Computed values

HSE06 hybrid DFT gives substitutional Bi on the Pd site (Bi_Pd) (site 3 of 4) in keithconnite (Pd20Te7) (1 out of 20) a substitution energy of 1.0 eV.
DFT (PBEsol) predicts that substitutional Au on the Pd site (Au_Pd) (next to 1 In, 6 Pd and 7 Ti) in InPd3Ti2 (space group No. 164) (1 out of 18) has a substitution energy of 0.3 eV.
DFT (PBEsol) predicts that substitutional Si on the As site (Si_As) (site 1 of 2) in Ga4PAs2Sb (space group No. 6) (1 out of 8) (remark: doubtful) has a substitution energy of 1.0 eV.
PET-OMat-S (machine-learned potential) predicts that substitutional Zn on the Al site (Zn_Al) (next to 3 Cu and 3 Pt) in Al6CuNiPt2 (space group No. 156) (1 out of 24) has a substitution energy of 0.5 eV.
r2SCAN+rVV10 gives Ru substituting for Rh in Sr2Rh2Ga3 (space group C2/m) (1 in 8) a substitution energy of 1.1 eV.
HSE06 hybrid DFT gives substitutional W on the Zn site (W_Zn) in sphalerite ZnTe (1 out of 16) (remark: doubtful: it includes the strain energy of another functional's geometry) a substitution energy of 4.9 eV.
HSE06 hybrid DFT predicts that substitutional Li on the Ag site (Li_Ag) (site 3 of 3) in Al3ZnAg4Ca2 (space group No. 115) (1 out of 16) (remark: doubtful: the cells may differ in a second way, such as a distortion that only some of them made, so their differences needn't come from the stated change) has a substitution energy of 0.3 eV.
DFT (PBEsol) predicts that substitutional Pd on the Nb site (Pd_Nb) in NbTe4 (space group No. 15) (1 out of 6) (remark: doubtful) has a substitution energy of 2.2 eV.
MACE-MPA-0 (machine-learned potential) gives substitutional Au on the Pd site (Au_Pd) in Pd2B (space group No. 58) (1 out of 16) a substitution energy of 1.0 eV.
HSE06 hybrid DFT predicts that substitutional As on the Ru site (As_Ru) in rutile-type RuO2 (1 out of 8) has a substitution energy of -0.4 eV.
DFT (PBEsol) predicts that substitutional Au on the In site (Au_In) in chalcopyrite InAgTe2 (1 out of 8) has a substitution energy of 1.3 eV.
HSE06 hybrid DFT predicts that substitutional Zn on the Sn site (Zn_Sn) in SnZr5Ge2 (space group No. 69) (1 out of 4) has a substitution energy of 1.8 eV.
r2SCAN meta-GGA predicts that substitutional Au on the Mg site (Au_Mg) (site 2 of 2) in WZnMg2O6 (space group No. 146) (1 out of 8) has a substitution energy of 8.1 eV.
r2SCAN meta-GGA predicts that substitutional C on the N site (C_N) (next to 2 Fe) in FeCa2N2 (space group No. 12) (1 out of 12) (remark: not the ground state) has a substitution energy of 1.6 eV.
HSE06 hybrid DFT predicts that substitutional Mg on the Mn site (Mg_Mn) in MnAgSe2 (space group No. 160) (1 out of 7) (remark: not the ground state; doubtful: it includes the strain energy of another functional's geometry) has a substitution energy of -0.7 eV.
DFT-LDA predicts that substitutional F on the O site (F_O) (next to 1 Cu and 1 Mo) in MoCuO4-III (space group No. 2) (1 out of 16) (remark: not the ground state; doubtful: it includes the strain energy of another functional's geometry) has a substitution energy of -1.5 eV.
r2SCAN+rVV10 predicts that substitutional Pt on the Ni site (Pt_Ni) (site 3 of 3) in Ni5Mo (space group No. 65) (1 out of 30) (remark: doubtful: it includes the strain energy of another functional's geometry) has a substitution energy of -0.5 eV.
r2SCAN+D3(BJ) gives substitutional As on the Se site (As_Se) (site 1 of 7) in Mo3TaSe7Te (space group No. 1) (1 out of 14) a substitution energy of 1.5 eV.
MS-PBEl gives substitutional Na on the Ti site (Na_Ti) in Al16Ir7Ti6 (space group No. 225) (1 out of 6) (remark: doubtful: it includes the strain energy of another functional's geometry) a substitution energy of 2.3 eV.
r2SCAN+rVV10 predicts that substitutional Au on the Ru site (Au_Ru) in RuN2 (space group No. 58) (1 out of 8) has a substitution energy of 2.5 eV.
DFT (PBEsol) gives substitutional S on the N site (S_N) (site 1 of 4) in W4NbTiN6 (space group No. 25) (1 out of 12) a substitution energy of 2.2 eV.
DFT-LDA gives Be at a substitutional site (Be_Si) in BC8 Si (1 out of 64) (remark: doubtful: it includes the strain energy of another functional's geometry) a substitution energy of 1.0 eV.
BEEF-vdW gives substitutional Sb on the Te site (Sb_Te) in AlGaTeS (space group No. 156) (1 out of 9) a substitution energy of 1.2 eV.
DFT (PBEsol) gives substitutional Te on the Sb site (Te_Sb) (site 5 of 5) in In7P2Sb5 (space group No. 1) (1 out of 10) (remark: doubtful) a substitution energy of 0.0 eV.